Simulation summary

Cr1 Pd2 Te4 (C2/m, No. 12), magnetic moments in a 90° spiral by DFT-HSE06 (remark: doubtful) → magnetic moment 0.0 μB per atom
Ag2 Ba1 Ca2 Ga2 (R-3m, No. 166) by rSCAN → density of states within about 0.2 eV of the Fermi level 0.754 states/eV per atom
Ge1 Ni5 (C2/m, No. 12) by MACE-MPA-0 (machine-learned potential) → formation energy -0.2 eV per atom
Ga2B2N3As (P3m1), at 6 GPa by r2SCAN+rVV10 → lattice constant a 2.606 Å, lattice constant c 15.29 Å, density 5.134 g/cm³, mean distance to the nearest neighbour 1.860 Å, shortest distance from As to its first shell of neighbours 1.913 Å, longest distance from As to its first shell of neighbours 1.913 Å
Mo7 W1 (Fm-3m, No. 225) by DFT-PBEsol → density 11.37 g/cm³, mean distance to the nearest neighbour 2.806 Å, lattice constant a 7.936 Å, mean distance from the Mo site to its 12 nearest neighbours 2.806 Å
Ag3 Ba2 In9 Sr1 (Fmm2, No. 42) by rev-vdW-DF2 (remark: doubtful: it includes the strain energy of another functional's geometry) → formation energy -0.4 eV per atom
Al1 Sr6 Zn1 (Cmmm, No. 65) by DFT-HSE06 → density of states within about 0.2 eV of the Fermi level 0.547 states/eV per atom
Ge2 Mo1 Si4 Ti2 (C222, No. 21) by PET-OMAD-S (machine-learned potential) → shear modulus (Hill average) 105.3 GPa, Young's modulus (Hill average) 255.6 GPa, Poisson's ratio (Hill average) 0.213, longitudinal speed of sound in a polycrystal 7.019 km/s, transverse speed of sound in a polycrystal 4.238 km/s, elastic Debye temperature 577.0 K
Mn1 Ni1 Zr8 (C2/m, No. 12), under uniaxial strain of +1.5% in the [010] direction, other dimensions fixed by PET-OMat-S (machine-learned potential) → energy relative to the unstrained cell 2.165 meV/atom, uniaxial stress, positive in tension 2.237 GPa
Co2 Fe1 Ga2 Ir2 Zn1 (Imma, No. 74) by DFT-PBEsol → magnetic moment 0.6 μB per atom
As1 Cu3 (Pm-3m, No. 221) by rev-vdW-DF2 → density of states within about 0.2 eV of the Fermi level 0.296 states/eV per atom
O10 Sn1 Ta1 Zr3 (R3m, No. 160) by MACE-MPA-0 (machine-learned potential) → lowest optical phonon at the zone centre (negative if imaginary) 58.37 cm⁻¹